Calculated properties

According to r2SCAN, Mg2Pt3AlGe3 (I-4m2) has a net magnetization of 0.00 μB/atom.

According to r²SCAN+rVV10, Ag₂BaSe₂ (Pnma) has a net magnetization of 0.00 μB/atom.